DFT results

- amorphous LaAlO3, reaction Al-O + HF → Al-F + H-O of one molecule with one Al-O bond, at one 1.76 Å bond picked for a low product, with the attacked Al bonded to 4 O, and the leaving O to 2 Al and 1 La at angles of 95° and 121° to the bond, in the product: r2SCAN+rVV10 (remark: a learned potential made the glass; other bonds change too; the molecule falls apart with no barrier; the attacked bond doesn't fully break) Bader atomic charge Q of the attacked aluminum centre 2.51 e, q_Bader(leaving O) -1.55 e, Bader charge of the fluorine from the molecule -0.87 e, Bader charge on the transferred H atom 0.66 e
- amorphous Al3O3N, reaction Al-O + NH3 → Al-NH2 + H-O of one molecule with one Al-O bond, at one 1.98 Å bond picked for a low transition state, with the attacked Al bonded to 4 O and 1 N, and the leaving O to 3 Al at angles of 89° and 138° to the bond, before the molecule comes: r2SCAN+rVV10 (remark: a learned potential made the glass) Bader atomic charge Q of the attacked aluminum centre 2.49 e, q_Bader(leaving O) -1.67 e